First-principles data

At the LDA level, a two-dimensional (2D) nanosheet of BiSnSbTe4 shows an ionization potential of 5.32 eV.

According to PBE+D4, a two-dimensional (2D) nanosheet of GaS has an ionization potential of 6.37 eV.

At the rev-vdW-DF2 level, a sheet of WTeSe shows an ionization potential of 4.87 eV.

At the HSE03 level, a two-dimensional (2D) nanosheet of BiAsSe2Te (+1% equibiaxial in-plane strain) (remark: doubtful) shows an ionization potential of 6.19 eV.

According to PBE, a sheet of SnI2 has an ionization potential of 6.01 eV.

At the PBE level, a sheet of Sn3ZnO4 (+1.5% biaxial strain in its plane) (remark: doubtful) shows an ionization potential of 4.99 eV.

According to HSE06, a sheet of ScBiSb2Se2Te4 (+3% uniaxial strain along a shortest lattice vector) (remark: doubtful) has an ionization potential of 5.84 eV.

At the revPBE level, a sheet of SnPtSe4 (+2% biaxial strain in its plane) shows an ionization potential of 5.48 eV.

According to PBE, a two-dimensional (2D) nanosheet of ZrHfSiGeTe8 (uniaxially strained by -1% along a shortest lattice vector) (remark: doubtful) has an ionization potential of 4.63 eV.

At the HSE06 level, a two-dimensional (2D) nanosheet of GeBi2Te4 shows an ionization potential of 5.45 eV.

According to r2SCAN, a sheet of SnGeSe2 (remark: doubtful) has an ionization potential of 4.90 eV.

According to HSE06@PBE, a two-dimensional (2D) nanosheet of Na2H6SnS6 has an ionization potential of 6.45 eV.

At the PBE level, a sheet of ZrSnS2Se2 (+1% biaxial strain in its plane) shows an ionization potential of 6.29 eV.

According to PBEsol, a two-dimensional (2D) nanosheet of W2SSe3 (remark: doubtful) has an ionization potential of 5.11 eV.

According to HSE06, a two-dimensional (2D) nanosheet of AlGaIn2Se6 has an ionization potential of 5.89 eV.

At the PBE level, a two-dimensional (2D) nanosheet of GeSe (in-plane uniaxial ε = +2%, ⊥ shortest lattice translation, other dimensions kept constant) shows an ionization potential of 4.32 eV.